Simulation summary

At the transition-state theory on ωB97M(2)//PBE0-D3(BJ) level, the gas-phase reaction Te(OEt)2 + NH3 → Te(NH2)(OEt) + EtOH (remark: not checked against measurements; the barrier from the reactants' complex may be much higher) shows a log10 of the rate per molecule in s⁻¹ under 100 Pa of the co-reactant (200 °C) of -6.6, a log10 of the rate per molecule in s⁻¹ under 100 Pa of the co-reactant (300 °C) of -5.0 and a log10 of the rate per molecule in s⁻¹ under 100 Pa of the co-reactant (400 °C) of -3.8.
At the transition-state theory on ωB97M(2)//PBE0-D3(BJ) level, the gas-phase reaction RhCp(CO)2 + H2 → RhH(CO)2 + CpH (remark: not checked against measurements; the saddle lies below the separated products; oxidative addition wasn't searched) shows a log10 of the rate per molecule in s⁻¹ under 100 Pa of the co-reactant (200 °C) of -14.2, a log10 of the rate per molecule in s⁻¹ under 100 Pa of the co-reactant (300 °C) of -11.1 and a log10 of the rate per molecule in s⁻¹ under 100 Pa of the co-reactant (400 °C) of -8.8.
At the transition-state theory on r2SCAN-D4//PBE0-D3(BJ) level, the gas-phase reaction Sb(NEtMe)3 + H2O → Sb(NEtMe)2(OH) + HNEtMe (remark: not checked against measurements; the barrier from the reactants' complex may be much higher) shows a log10 of the rate per molecule in s⁻¹ under 100 Pa of the co-reactant (200 °C) of 0.9, a log10 of the rate per molecule in s⁻¹ under 100 Pa of the co-reactant (300 °C) of 1.1 and a log10 of the rate per molecule in s⁻¹ under 100 Pa of the co-reactant (400 °C) of 1.3.
At the transition-state theory on PBE0-D3(BJ) level, the gas-phase reaction Rh(Me-amd)(C2H4)2 + NH3 → Rh(NH2)(C2H4)2 + HMe-amd (Me-amd: N,N'-dimethylacetamidinato) (remark: not checked against measurements; the saddle lies below the separated products; the barrier from the reactants' complex may be much higher) shows a log10 of the rate per molecule in s⁻¹ under 100 Pa of the co-reactant (200 °C) of -5.1, a log10 of the rate per molecule in s⁻¹ under 100 Pa of the co-reactant (300 °C) of -2.7 and a log10 of the rate per molecule in s⁻¹ under 100 Pa of the co-reactant (400 °C) of -1.0.